Computed values

a-GaZnO (Ga:Zn = 1:2), O atom (bonded to 1 Ga and 2 Zn; 3.15 Å from the defect) at an O vacancy holding one H (charge +1; as H on metal; the missing O was bonded to 1 Ga and 2 Zn; nearest metals Ga at 1.8 Å, Zn at 1.9 Å, Zn at 2.4 Å, Zn at 3.3 Å and Zn at 3.4 Å) by HSE06 on r2SCAN geometries (remark: such values missed their lab check; a learned potential made the glass) → ¹⁷O quadrupolar coupling constant C_Q 5.39 MHz
a-InZnO (In:Zn = 1:2), O atom (bonded to 3 In and 1 Zn; 3.04 Å from the defect) at an O vacancy holding one H (charge -1; as H on metal; the missing O was bonded to 2 In and 2 Zn; nearest metals Zn at 1.9 Å, In at 2.1 Å, Zn at 2.4 Å, In at 2.5 Å and Zn at 2.9 Å) by r²SCAN (remark: such values missed their lab check; a learned potential made the glass; it may ionize in a larger cell; metals trap two of the electrons, and in HSE06 such forms are almost never as stable as charge +1; includes a lasting rearrangement of the glass) → ¹⁷O quadrupolar coupling constant C_Q -3.45 MHz, EFG tensor asymmetry 0.59
In-Ga-Zn oxide (amorphous, 1:3:6 metal atomic ratio), O atom (bonded to 2 In and 2 Zn; 2.85 Å from the defect) at an O vacancy (charge 0; the missing O was bonded to 3 In and 1 Zn; nearest metals In at 2.0 Å, Zn at 2.4 Å, In at 2.5 Å, In at 2.5 Å and In at 3.0 Å) by r²SCAN (remark: such values missed their lab check; a learned potential made the glass; it may ionize in a larger cell) → ¹⁷O quadrupolar coupling constant C_Q 2.72 MHz, EFG tensor asymmetry 0.66
amorphous In-Ga-Zn oxide (In:Ga:Zn = 5:1:6), O atom (bonded to 2 In and 2 Zn; 2.43 Å from the defect) at an O vacancy holding two H (charge 0; as two H on metals; the missing O was bonded to 4 Zn; nearest metals Zn at 1.9 Å, Zn at 1.9 Å, Zn at 1.9 Å, Zn at 2.2 Å and Ga at 3.5 Å) by r²SCAN (remark: such values missed their lab check; a learned potential made the glass) → ¹⁷O quadrupolar coupling constant C_Q -4.09 MHz, EFG tensor asymmetry 0.65
amorphous Ga-Zn oxide (Ga:Zn = 1:5), O atom (bonded to 4 Zn; 3.75 Å from the defect) at interstitial H (charge -1; as H on metal; nearest metals Zn at 1.8 Å, Zn at 1.8 Å, Zn at 2.6 Å, Zn at 2.8 Å and Zn at 2.8 Å) by HSE06 on r2SCAN geometries (remark: such values missed their lab check; a learned potential made the glass; usually not the lowest form at this charge; the sign means little, as η is near 1) → ¹⁷O quadrupolar coupling constant C_Q 1.26 MHz
In-Ga-Zn oxide (amorphous, 5:1:3 metal atomic ratio), O atom (bonded to 1 In, 1 Ga and 1 Zn; 3.23 Å from the defect) at interstitial H (charge +1; as a hydroxyl; nearest metals Ga at 2.5 Å, In at 2.6 Å, In at 2.6 Å, In at 2.9 Å and In at 3.1 Å) by r²SCAN (remark: such values missed their lab check; a learned potential made the glass) → ¹⁷O quadrupolar coupling constant C_Q 5.15 MHz, EFG tensor asymmetry 0.55
amorphous In-Ga oxide (In:Ga = 1:5), O atom (bonded to 2 In and 2 Ga; 2.70 Å from the defect) at an O vacancy (charge 0; the missing O was bonded to 3 Ga; nearest metals Ga at 1.5 Å, Ga at 2.0 Å, Ga at 2.1 Å, In at 3.5 Å and Ga at 3.7 Å) by r²SCAN (remark: such values missed their lab check; a learned potential made the glass) → ¹⁷O quadrupolar coupling constant C_Q -4.32 MHz, EFG tensor asymmetry 0.51
a-GaZnO (Ga:Zn = 5:1), O atom (bonded to 3 Ga at 1.84 to 2.07 Å), pristine structure from quench run 7 by LAK on r2SCAN geometries (remark: such values missed their lab check; a learned potential made the glass) → ¹⁷O quadrupolar coupling constant C_Q 4.86 MHz
amorphous In-Ga-Zn oxide (In:Ga:Zn = 2:1:3), O atom (bonded to 2 Ga and 1 Zn; 2.73 Å from the defect) at interstitial H (charge -1; as a hydroxyl; nearest metals Zn at 2.5 Å, Zn at 2.5 Å, In at 2.7 Å, Ga at 2.7 Å and Zn at 3.2 Å) by LAK on r2SCAN geometries (remark: such values missed their lab check; a learned potential made the glass; it may ionize in a larger cell; metals trap two of the electrons, and in HSE06 such forms are almost never as stable as charge +1) → ¹⁷O quadrupolar coupling constant C_Q 5.34 MHz
a-GaZnO (Ga:Zn = 2:1), O atom (bonded to 2 Ga and 1 Zn; 3.47 Å from the defect) at an O vacancy holding one H (charge +1; as H on metal; the missing O was bonded to 2 Ga and 1 Zn; nearest metals Zn at 1.7 Å, Ga at 1.8 Å, Ga at 3.1 Å, Ga at 3.3 Å and Ga at 3.3 Å) by LAK on r2SCAN geometries (remark: such values missed their lab check; a learned potential made the glass) → ¹⁷O quadrupolar coupling constant C_Q 4.79 MHz
In-Ga-Zn oxide (amorphous, 3:2:1 metal atomic ratio), O atom (bonded to 4 In at 2.09 to 2.40 Å), pristine structure from quench run 7 by r2SCAN with semicore states (remark: such values missed their lab check; a learned potential made the glass) → ¹⁷O quadrupolar coupling constant C_Q -2.22 MHz
In-Ga-Zn oxide (amorphous, 10:1:1 metal atomic ratio), O atom (bonded to 3 In and 1 Ga; to 4 In without the defect; 3.62 Å from the defect) at interstitial H (charge +1; as a hydroxyl; nearest metals In at 2.8 Å, Zn at 2.8 Å, In at 2.9 Å, Ga at 3.4 Å and In at 3.7 Å) by HSE06 on r2SCAN geometries (remark: such values missed their lab check; a learned potential made the glass; includes a lasting rearrangement of the glass) → ¹⁷O quadrupolar coupling constant C_Q -3.77 MHz
amorphous InGaZnO4, O atom (bonded to 1 Ga and 2 Zn; 2.55 Å from the defect) at an O vacancy holding one H (charge -1; as H on metal; the missing O was bonded to 2 In, 1 Ga and 1 Zn; nearest metals In at 1.8 Å, Zn at 1.9 Å, Ga at 2.3 Å, In at 2.6 Å and Zn at 3.0 Å) by HSE06 on r2SCAN geometries (remark: such values missed their lab check; a learned potential made the glass; it may ionize in a larger cell; metals trap two of the electrons, and in HSE06 such forms are almost never as stable as charge +1) → ¹⁷O quadrupolar coupling constant C_Q 5.54 MHz
amorphous In-Ga oxide (In:Ga = 2:1), O atom (bonded to 2 In and 1 Ga at 1.83 to 2.22 Å), defect-free, quenched sample 3 by r2SCAN with semicore states (remark: such values missed their lab check; a learned potential made the glass) → ¹⁷O quadrupolar coupling constant C_Q 5.14 MHz
In-Ga-Zn oxide (amorphous, 4:1:1 metal atomic ratio), O atom (bonded to 4 In at 2.15 to 2.25 Å), pristine structure from quench run 7 by r2SCAN with semicore states (remark: such values missed their lab check; a learned potential made the glass) → ¹⁷O quadrupolar coupling constant C_Q 2.63 MHz
amorphous In-Ga oxide (In:Ga = 3:1), O atom (bonded to 4 In; 3.12 Å from the defect) at interstitial H (charge +1; as a hydroxyl; nearest metals Ga at 2.5 Å, In at 2.5 Å, In at 2.6 Å, In at 2.6 Å and In at 3.1 Å) by r²SCAN (remark: such values missed their lab check; a learned potential made the glass) → ¹⁷O quadrupolar coupling constant C_Q -2.90 MHz, EFG tensor asymmetry 0.44